Computed values

We ran r²SCAN ΔSCF on r²SCAN+rVV10 geometries on a surface Zn atom (bonded to 2 F and O, and to Cl of the adsorbate; 1.3 Å below the adsorbate-free surface's top heavy atom) beside reacted BCl3 (split into BCl2 (on O) and Cl (on Zn)) on fluorinated wurtzite ZnO(10-10), with 11.9 F per nm² (coverage 0.75 per nm²) (remark: its lab check passed, but had no case like this; the surface is metastable, as it has a lower form; its calibration, in a metal, may not carry over; other products may be lower) and found that its Zn 2p3/2 BE (vs. E$_{vac}$ of the adsorbate-free surface, one-point calibration to experiment) is 1028.60 eV.